First-principles data

Li2 O13 Sr3 V4 (I4/mmm) by PBE+U => formation energy -2.72 eV per atom
S3 Se1 Sn1 Ti1 (P3m1) by PBE+D3(BJ) => cell parameter a 3.558 Å, cell length c 11.57 Å, volumetric mass density 4.473 g/cm³, mean nearest-neighbour (NN) spacing 2.517 Å, shortest Se–neighbor distance in the first coordination shell 2.591 Å, largest Se–ligand distance in the first coordination shell 2.591 Å
Al1 Ga1 In1 P3 (P3m1) by DFT (PBEsol) (remark: doubtful) => average high-frequency dielectric constant 10.05, direction-averaged n(0) 3.170
α-Y, under uniaxial strain of -1.5% in the [112̄0] direction by DFT-LDA => density of states N(E) averaged over approximately E_F ± 0.2 eV 1.904 states/eV per atom, avg. Fermi velocity v_F 2.588 10⁵ m/s, ΔE vs. the undeformed cell 1.336 meV/atom, applied uniaxial stress (σ > 0 for tension) -0.988 GPa
Bi2 Pb1 Zn1 (P4/mmm) by PET-OMat-S (machine-learned potential) => formation energy 0.13 eV per atom
Cs4 I3 P1 Sn1 (P6̄m2), +1.5% strain along the [0001] axis, no transverse cell relaxation by DFT (PBE) => mean nearest-neighbour (NN) spacing 3.515 Å, shortest Cs–neighbor distance in the first coordination shell 3.553 Å, largest Cs–ligand distance in the first coordination shell 4.365 Å
Ba2 O6 Ru1 Ta1 (P4/mmm) by PET-OMat-S (machine-learned potential) => bulk modulus K 158 GPa
ice VIII (H₂O), -0.5% equibiaxial strain in (001) by HSE06@PBE => calculated min. direct gap 7.562 eV [measured: unstrained H2O (ice, P63/mmc): optical gap 7.4 eV (ultraviolet absorption edge)]
V2NbTa2C5 (Cm) by DFT (PBE) => formation energy -0.55 eV per atom
K2VGe3O9 (P63/m) by PBE+U => average volume per atom 14.8 A^3/atom
Hg1 Pb1 S2 (P3m1) by DFT (PBEsol) => volumetric mass density 6.616 g/cm³, mean nearest-neighbour (NN) spacing 2.612 Å, cell parameter a 4.191 Å, cell length c 7.787 Å, Hg-site bond length averaged over the 4 nearest neighbours 2.557 Å
Al3 As1 N2 (P3m1), fixed Al₃N₂P cell by LAK => density of states N(E) averaged over approximately E_F ± 0.2 eV 0.114 states/eV per atom